DFT results

Calculations on RbBa2AgO4 (I4/mmm) with r2SCAN+rVV10 yield a formation enthalpy of -1.9 eV per atom. Calculations on Nd2BiN (P4/nmm) with r2SCAN+rVV10 yield a formation enthalpy of -1.4 eV per atom. With DFT (r2SCAN), we obtain for LuTcB$_{4}$ (P6/mmm, hexagonal) a formation enthalpy of -0.5 eV per atom. Calculations on ordered GeAs$_{0.5}$P$_{1.5}$ (Pnma, orthorhombic) with r2SCANh yield a formation enthalpy of 0.0 eV per atom. With DFT (r2SCAN), we obtain for hexagonal rubidium hexafluorogermanate (P6$_{3}$mc, hexagonal) a formation enthalpy of -3.0 eV per atom. With DFT (r2SCAN), we obtain for scandium fluoride (ScF$_{3}$) (P6/mmm, hexagonal) a formation enthalpy of -4.2 eV per atom. In the lab, ScF3 (Pm-3m) shows a formation enthalpy of -4.2214 eV/atom (298 K). With r2SCAN+rVV10, we obtain for Be$_{2}$P$_{2}$S$_{6}$ (C2/m, monoclinic) a formation enthalpy of -0.5 eV per atom. Calculations on Li$_{3}$Ir$_{2}$ (R$\bar{3}$m, rhombohedral) with DFT (r2SCAN) yield a formation enthalpy of -0.2 eV per atom. With DFT (r2SCAN), we obtain for ScNb$_{3}$In$_{2}$C$_{2}$ (P3m1, trigonal) a formation enthalpy of -0.6 eV per atom. Calculations on Mg$_{3}$NF$_{3}$ (Pm$\bar{3}$m, cubic) with DFT (r2SCAN) yield a formation enthalpy of -2.8 eV per atom. Calculations on CaMgB$_{4}$ (P6/mmm, hexagonal) with DFT (r2SCAN) yield a formation enthalpy of -0.2 eV per atom. Calculations on chalcopyrite copper iron sulfide with hybrid DFT (HSE06) yield a formation enthalpy of -0.6 eV per atom. In experiments on it, the formation enthalpy is -194.9 kJ/mol (chalcopyrite, 298 K). Calculations on NaLiZnS2 (Amm2) with DFT (r2SCAN) yield a formation enthalpy of -1.2 eV per atom. Calculations on Mg2BeBr6 (P-31m) with rev-vdW-DF2 yield a formation enthalpy of -1.3 eV per atom. With DFT (r2SCAN), we obtain for Cs$_{2}$NaBP$_{2}$ (Immm, orthorhombic) a formation enthalpy of -0.5 eV per atom. Calculations on HfO(ClO$_{2}$)$_{2}$ (C2/m, monoclinic) with DFT (r2SCAN) yield a formation enthalpy of -1.1 eV per atom.